Calculated properties

1. α-AlF3 in R-3c, vanadium (V, which isn't a vacancy) on Al's site: r²SCAN unpaired electrons (charge +2) 0.0, unpaired electrons (charge +1) 1, unpaired electrons (charge 0) 2, unpaired electrons (charge -1) 3, local moment on the V atom (charge +1, in its PAW sphere) 0.96 μB, local moment on the V atom (charge 0, in its PAW sphere) 1.85 μB